r²SCAN+rVV10 with HSE06 band edges run on Sb(0001) deposited on cubic ZnS(110) (remark: this method failed a lab check: a barrier's change between two metals on one substrate) finished: n-type Schottky barrier height = 1.47 eV, p-type Schottky barrier height = 1.93 eV
DFT-PBEsol run on Mg2Pd5P2 (P4/mmm) finished: enthalpy of formation = -0.7 eV per atom
DFT-HSE06 run on HfGa10La10Sr2SiO36 (P3) finished: calculated bandgap energy = 5.4 eV
r²SCAN+rVV10 with HSE06 band edges run on P4/mmm MnIr(112) on Pm-3m SrTiO3(110) (remark: this method failed a lab check: a barrier's change between two metals on one substrate) finished: n-type Schottky barrier height = 0.404 eV, p-type Schottky barrier height = 2.93 eV
r²SCAN+rVV10 with HSE06 band edges run on PtO2(100)/orthorhombic BaTiO3(010) heterojunction finished: valence band discontinuity ΔE_v (positive if higher in the film) = 0.964 eV, conduction band discontinuity ΔE_c (positive if higher in the film) = -0.438 eV
r²SCAN+rVV10 with HSE06 band edges run on PtSeTe/MoSe2 bilayer (remark: this method failed a lab check: barrier for holes) finished: valence band discontinuity ΔE_v (positive if higher in the bottom layer) = -0.734 eV
r²SCAN+rVV10 with HSE06 band edges run on BaO(100)/Sr4P2O(001) heterojunction finished: valence band discontinuity ΔE_v (positive if higher in the film) = -1.66 eV, conduction band discontinuity ΔE_c (positive if higher in the film) = -0.343 eV
r²SCAN+rVV10 with HSE06 band edges run on Pnma MoO3(100) on Pnma La2TiO5(001) finished: valence band discontinuity ΔE_v (positive if higher in the film) = -2.07 eV, conduction band discontinuity ΔE_c (positive if higher in the film) = -3.96 eV
r²SCAN+rVV10 run on BeGeN2 (Pna21) finished: enthalpy of formation = -0.8 eV per atom
HSE06 with r²SCAN's spin-orbit shift run on MoSe2/MoSSe bilayer finished: calculated bandgap of the bottom layer = 1.94 eV, calculated bandgap of the top layer = 1.79 eV
r²SCAN+rVV10 with HSE06 band edges run on single-layer InSe/MoSi2(110) (remark: this method failed a lab check: a barrier's change between two contacts, against spectra) finished: n-type Schottky barrier height = 0.232 eV, p-type Schottky barrier height = 2.18 eV
r²SCAN+rVV10 run on HfSiO4(110) on a MgO(100) substrate finished: ideal work of separation = 0.877 J/m^2, shortest interfacial contact distance = 2.08 angstrom, dipole potential step across the interface = 1.27 eV
DFT-r2SCAN run on In2AsP(110)–NiAs interface finished: areal energy density of the interface = 0.778 J/m^2
r²SCAN+rVV10 run on LaZn5(0001) on a trigonal SiO2(10-10) substrate finished: shortest interfacial contact distance = 2.06 angstrom
DFT-r2SCAN run on Hf6PtAlSb (hafnium platinum aluminum antimonide) (P-6), (30-31)-oriented surface finished: E_surf = 2.0 J/m^2
r²SCAN+rVV10 run on ZrPtGe(001) on a Cs2Se3(110) substrate finished: shortest interfacial contact distance = 2.51 angstrom, dipole potential step across the interface = 1.79 eV